First-principles data

PBEsol on r2SCAN+rVV10 geometries predicts that a free-standing (011) film of 12 cation layers cut from polar orthorhombic (Pca21) HfO2 (polar axis c, with 1 × (OH⁻ added on the positive face and H⁺ added on the negative face) per 37 Å² cell) (remark: not checked against measurements) has a surface energy γ (mean of both faces, relative to the crystal and free H2O at 0 K) of 1.15 J/m2, an excess energy over the bulk monoclinic (P21/c) polymorph and free H2O molecules at 0 K of 282.1 meV per cation, a bulk energy difference ΔE, parent phase minus monoclinic (P21/c) phase of 60.0 meV per cation and a formation energy per pair of surface charges from the clean film and H2O (negative when energetically favoured) of -3.918 eV.
PBEsol on r2SCAN+rVV10 geometries predicts that a free-standing (100) slab of antipolar orthorhombic (Pbca) ZrO2 with 6 cation layers (indexed in a 10.1 × 5.3 × 5.1 Å basis, double-sided HCl adsorption, 2 per side per 27 Å² cell) (remark: not checked against measurements) has a surface energy γ (mean of both faces, relative to the crystal and free HCl at 0 K) of -0.29 J/m2, an excess energy over the bulk monoclinic (P21/c) polymorph and free HCl molecules at 0 K of -38.7 meV per cation, a bulk energy difference ΔE, parent phase minus monoclinic (P21/c) phase of 41.0 meV per cation and an adsorption energy per HCl relative to the bare film (negative if favorable) of -1.680 eV.
HSE06 on r2SCAN+rVV10 geometries predicts that a freestanding (011)-oriented Hf0.5Zr0.5O2 thin film 8 cation layers thick, cut from the ferroelectric orthorhombic Pca2_1 phase (polar axis c, Hf and Zr in alternate planes, with 1 × (O replaced by N on the positive face and O replaced by F on the negative face) per 37 Å² cell) (remark: not checked against measurements) has a surface energy γ (mean of both faces, relative to the crystal and free HF and NH3 and H2O at 0 K) of 1.64 J/m2, an energy relative to the bulk monoclinic (P21/c) phase and free HF and NH3 and H2O at 0 K of 545.1 meV per cation, a bulk energy difference ΔE, parent phase minus monoclinic (P21/c) phase of 66.5 meV per cation and an E_vac(P+ face) − E_vac(P− face) of -0.13 eV.